Calculated properties

Formula; Space group; Method; Remark; Formation energy per atom [eV per atom]
NiAg4Sn; C2/m; DFT (LDA); doubtful: it includes the strain energy of another functional's geometry; 0.1
Ti2W2CN; Imm2; MACE-MPA-0 (machine-learned potential); doubtful: it relaxed to a cell whose proportions differ from the given one's by over 8%; -0.6